Computed values

TaPt (Pmma) by mBEEF -> volume 15.6 Å³/atom
ordered MgAs0.5P3.5 (P1), under biaxial strain of +2% in the (001) plane by PET-MAD-S 1.6 (machine-learned potential) -> volume 20.8 Å³/atom
Ga5PAsSb3 (R3m), +0.5% uniaxial strain along [11-20] by HSE -> volume 26.0 Å³/atom
CsRb3K2As2 (P3m1), at 1 GPa by BEEF-vdW -> volume 41.8 Å³/atom